We ran r2SCAN+rVV10 on substitutional Mn on the Cd site in stannite CdCu2GeTe4 (1 in 5) and found that its net spin moment of the cell is 5 μB and its largest spin moment on one atom is 4.520 μB.

We ran MACE-MPA-0 (machine-learned potential) on a (10-10) slab of Hg2U (P6/mmm, hexagonal) (8.8 Å film) and found that its surface energy is 0.69 J/m2.

When a neutral S vacancy (next to 2 Mo and 1 V) in a sheet of MoS4V (36-atom cell, from the pure elements) is calculated with PET-OMat-S (machine-learned potential), the defect formation energy is 2.76 eV.

We ran r2SCAN+rVV10 on a neutral O interstitial in BaMg2FeH8 (P-3m1) (36-atom cell, from the pure elements) and found that its defect formation energy is -3.70 eV.

When a (100) slab of Ga2IrRuSr (I-4m2, tetragonal) (10.6 Å film) is calculated with DFT-r2SCAN, the surface energy is 1.55 J/m2.

We ran rev-vdW-DF2 on a sheet of Ni2BiS (Pmma) (2 layers) and found that its cleavage energy is 0.47 J/m2.

We ran DFT-HSE06 on HfZrBiSb (P-3m1) and found that its theoretical band gap is 0.00 eV.

We ran MS0 on a 2D form of BrHIY (P-3m1, trigonal) (3 layers) (remark: doubtful) and found that its ionization energy is 6.30 eV.

We ran DFT-PBEsol on substitutional Cd on the Zn site in AsCuZn (F-43m, cubic) (1 in 8) and found that its density of states within about 0.4 eV of the Fermi level is 0.247 states/eV per atom.

When substitutional Ag on the Pt site (next to 4 Co, 4 Ni and 4 Pt) in CoNi2Pt2 (I4mm, tetragonal) (1 in 10) is calculated with DFT-r2SCAN, the density of states within about 0.4 eV of the Fermi level is 0.955 states/eV per atom, the spin polarisation near the Fermi level is -64.01 %, the net spin moment of the cell is 21.38 μB and the largest spin moment on one atom is 2.139 μB.

When a neutral Pb vacancy in O6PbSr2Ti (P2_1/c, monoclinic) (40-atom cell, from the pure elements) is calculated with DFT-r2SCAN, the defect formation energy is 7.68 eV.

When substitutional P on the Se site in Mo2SeTe3 (P2/m, monoclinic) (1 in 4) is calculated with DFT-HSE06 (remark: doubtful: a missing or small moment may come from starting with too little spin, or none), the theoretical gap between filled and empty levels is 0.000 eV, the net spin moment of the cell is 0.000 μB and the largest spin moment on one atom is 0.000 μB.

We ran DFT-r2SCAN on CoPdPt3Ni4 (Fmm2) and found that its volume is 13.0 Å³/atom.

We ran DFT-r2SCAN on a (001) slab of AlHf8 (I4/mmm, tetragonal) (6.4 Å film) and found that its density of states within about 0.2 eV of the Fermi level is 1.027 states/eV per atom.

We ran SevenNet-0 (machine-learned potential) on a (110) slab of Cu4ScZr3 (P4/mmm, tetragonal) (9.1 Å film) and found that its surface energy is 1.31 J/m2.

We ran DFT-HSE06 on BPd2 (Pnnm, orthorhombic) and found that its density of states within about 0.4 eV of the Fermi level is 0.204 states/eV per atom.

When Co10Ta5V (Immm, orthorhombic) is calculated with DFT-r2SCAN (remark: doubtful: it relaxed to a cell whose proportions differ from the given one's by over 8%), the volume is 13.0 Å³/atom.

When a (100) film of MgBiS2Br (about 13 Å thick (on the ordered crystal's own axes), with In for the outermost Bi) is calculated with DFT-HSE06, the theoretical band gap is 2.49 eV.

When Ce substituting for Gd in Gd2BiO2 (I4/mmm) (25% Ce) is calculated with DFT-r2SCAN (remark: doubtful), the spin polarisation near the Fermi level is 46.16 %.

We ran DFT-PBEsol on substitutional Ta on the Zr site in In9Zr2 (P-3m1, trigonal) (1 in 6) and found that its density of states within about 0.4 eV of the Fermi level is 0.446 states/eV per atom.

We ran DFT (LDA) on substitutional Al on the In site in InPd (Pm-3m, cubic) (1 in 16) and found that its density of states within about 0.4 eV of the Fermi level is 0.355 states/eV per atom.

When a 2D form of Hf2Se8TiZr is calculated with DFT (LDA), the electron affinity is 5.55 eV.

When Bi substituting for W (4-fold site) in La2W3O12 (C2/c) (1 in 6) is calculated with WC, the net spin moment of the cell is 1 μB and the largest spin moment on one atom is 0.224 μB.

We ran DFT-r2SCAN on a neutral As interstitial in Sc5As3 (P63/mcm) (32-atom cell) and found that its density of states within about 0.4 eV of the Fermi level is 0.705 states/eV per atom.